Ta₄Rh₅Zn in No. 123 by r2SCAN meta-GGA => Drude plasma energy ħΩ_p 6.14 eV, √⟨v_F²⟩ 5.49 ×10⁵ m/s, λ × ρ0 7.61 ×10⁻¹⁶ Ω m², lowest Drude plasma frequency 5.28 eV, largest principal value of ωp 6.53 eV, resistivity scaling figure of merit ρλ for the best axis 6.59 ×10⁻¹⁶ Ω m²
Zr₂Ni₃CuAl₂ in No. 156 by r2SCAN meta-GGA => Drude plasma energy ħΩ_p 3.42 eV, √⟨v_F²⟩ 4.29 ×10⁵ m/s, λ × ρ0 18.9 ×10⁻¹⁶ Ω m², lowest Drude plasma frequency 2.14 eV, largest principal value of ωp 3.90 eV, resistivity scaling figure of merit ρλ for the best axis 14.9 ×10⁻¹⁶ Ω m²
Pt₂Cu₃ in No. 166 by r2SCAN meta-GGA => Drude plasma energy ħΩ_p 7.07 eV, √⟨v_F²⟩ 8.36 ×10⁵ m/s, λ × ρ0 8.43 ×10⁻¹⁶ Ω m², lowest Drude plasma frequency 5.35 eV, largest principal value of ωp 7.79 eV, resistivity scaling figure of merit ρλ for the best axis 6.98 ×10⁻¹⁶ Ω m²
Hf₂AgGa₃ in No. 8 by r2SCAN meta-GGA => Drude plasma energy ħΩ_p 3.48 eV, √⟨v_F²⟩ 4.84 ×10⁵ m/s, λ × ρ0 20.3 ×10⁻¹⁶ Ω m², lowest Drude plasma frequency 2.93 eV, largest principal value of ωp 4.08 eV, resistivity scaling figure of merit ρλ for the best axis 15.6 ×10⁻¹⁶ Ω m²